According to PBEsol on rescaled r2SCAN geometries, the complex of substitutional Ti_Mo with off-centre F_Mo in Mo in Im-3m (separated by 3.38 Å, their lattice sites by 2.73 Å, no host atom adjacent to both, 5 Mo around F, 108-site supercell) (remark: the same calculation in r2SCAN missed its lab check on indium's pairs in Cu and Ag; may include binding to the vacancy beside F) has a binding energy of the complex (positive if association is favoured) of -0.185 eV.
According to RPBE on rescaled r2SCAN geometries, interstitial B paired with Ti substituting for Ru in Ru in P63/mmc (96-site cell, d_pair = 3.57 Å, 2 host neighbors in common, CN(B–Ru) = 6) (remark: not checked against measurements) has a binding energy of the complex (positive if association is favoured) of 0.080 eV.